compound	space group	case	functional	computed min. direct gap [eV]
ScInN2	Pmc21	-	r2SCAN meta-GGA	2.578
In2AlAs3	Imm2	(010) surface, 18.9 Å film	r2SCAN meta-GGA	1.145